DFT results

r2SCAN+rVV10 predicts that the reaction [C5H14NSi]* + ZrCp(NMe2)3 → NMe2* + [C5H14NSi]Zr(C5H5)(NMe2)2* (ZrCp(NMe2)3 = (cyclopentadienyl)tris(dimethylamido)zirconium) at a full inhibitor layer of (dimethylamino)trimethylsilane (bound by SiMe3(NMe2) → SiC5H14N* + ½ H2; 2.0 per nm²) on clean (110) facet of W (1.48 nm² supercell) (remark: not checked against measurements; from a constrained structure, not a true saddle) has a transition-state energy relative to the separated reactants of 2.35 eV and an activation energy E$_{a}$ referenced to the adsorbed state of 3.12 eV.

transition-state theory on HSE06-D3(BJ)//r2SCAN+rVV10 predicts that the reaction [C4H10O2Si]H* + Ru(EtCp)2 → [C4H10O2Si]Ru(EtCp)* + EtCpH (Ru(EtCp)2 = bis(ethylcyclopentadienyl)ruthenium) at a full inhibitor layer of butyltrihydroxysilane (bound by Si(nBu)(OH)3 + H* → SiC4H11O2* + H2O; 2.8 per nm²), less one molecule per cell, on a-SiO$_{2}$ slab with 4.1 surface OH per nm² (1.45 nm² periodic slab, gas held at 10 Pa) (remark: not checked against measurements; an unconfirmed saddle; one patch of a glass that a learned potential made; the slab has a lower form; with estimated vibrations) has an Arrhenius activation energy of the reaction from the adsorbed state at 250 °C of 2.33 eV, a base-10 logarithm of the reverse rate coefficient in s⁻¹ at 250 °C of 4.5 and a log10 of the reactive sticking probability at 250 °C of -20.1.

transition-state theory on optB88-vdW//r2SCAN+rVV10 gives the reaction [C2H4S2]H* + Ru(EtCp)2 → [C2H4S2]Ru(EtCp)* + EtCpH (Ru(EtCp)2 = bis(ethylcyclopentadienyl)ruthenium) at a full inhibitor layer of 1,2-ethanedithiol (bound by ethanedithiol → C2H5S2* + ½ H2; 3.4 per nm²) on clean TiN(100) surface (1.78 nm² periodic slab, gas held at 10 Pa) (remark: not checked against measurements; an unconfirmed saddle; other bonds change too; the reference layer relaxed to a lower form; with estimated vibrations) an Arrhenius activation energy of the reaction from the adsorbed state at 250 °C of 2.32 eV, a common logarithm of the forward reaction rate coefficient (per second, from the adsorbed state) at 250 °C of -8.9, a base-10 logarithm of the reverse rate coefficient in s⁻¹ at 250 °C of 1.7 and a log10 of the reactive sticking probability at 250 °C of -17.9.

r2SCAN+rVV10 gives the reaction Mo(PhEt)2 → Mo(PhEt)* + PhEt (Mo(PhEt)2 = bis(ethylbenzene)molybdenum) on m-HfO$_{2}$(-111) with surface chlorine in both bridging (6.9 nm⁻²) and terminal (2.3 nm⁻²) positions (1.31 nm² supercell) (remark: includes the strain of a crowded layer; the saddle may be that of another motion) a Bader charge on the reacting Cl atom in the transition state of -0.70 e and a Bader charge on the reacting Mo atom in the transition state of 1.30 e.

optB88-vdW//r2SCAN+rVV10 predicts that the reaction [C4H9S]* + Ru(EtCp)2 → EtCp* + [C4H9S]Ru(EtCp) (Ru(EtCp)2 = bis(ethylcyclopentadienyl)ruthenium) at a full inhibitor layer of butanethiol (bound by BuSH → C4H9S* + H*; 4.4 per nm²), less one molecule per cell, on bare Pnma-NiSi(010) (b < a, c) (1.13 nm² supercell) (remark: not checked against measurements; the reference layer relaxed to a lower form; the slab has a lower form) has a ΔE$_{rxn}$ (separated reactants → separated products) of 2.45 eV.

rev-vdW-DF2//r2SCAN+rVV10 predicts that the reaction Ru(EtCp)(dmpd) → Ru(dmpd)* + EtCp* (Ru(EtCp)(dmpd) = (2,4-dimethylpentadienyl)(ethylcyclopentadienyl)ruthenium) at a full inhibitor layer of 3-hexyne (bound by hexyne → C6H9* + ½ H2; 2.7 per nm²) on bare Cu(111) (1.48 nm² cell) (remark: not checked against measurements; a surface atom is drawn up, over an unknown barrier; from a constrained structure, not a true saddle) has a transition-state energy relative to the separated reactants of 2.88 eV, an activation energy E$_{a}$ referenced to the adsorbed state of 3.45 eV and a transition-state destabilization by the inhibitor (positive if raised), inhibited minus uninhibited surface at their respective best sites of 2.38 eV.

r2SCAN+rVV10 predicts that MoO2Cl2 adsorbed on a full inhibitor layer of (dimethylamino)trimethylsilane (bound by SiMe3(NMe2) → SiC5H14N* + ½ H2; 2.2 per nm²) on bare Ru(10-10) (0.92 nm² cell) (remark: not checked against measurements; r2SCAN+rVV10's magnetism here may be an artefact) has a molecular adsorption energy, E(surface + molecule) − E(surface) − E(molecule) of -3.83 eV.

rev-vdW-DF2//r2SCAN+rVV10 predicts that the reaction Ge-H* + Si3H8 → Ge-SiH(SiH3)2* + H2 on H-terminated Si$_{0.5}$Ge$_{0.5}$(100)-(2×1) (one H per dimer atom) (1.22 nm² supercell) (remark: not checked against measurements; one random arrangement of the alloy) has a final-state energy with products adsorbed, relative to reactants at infinite separation of -0.72 eV, a ΔE$_{rxn}$ (separated reactants → separated products) of -0.66 eV and a product desorption energy of 0.06 eV.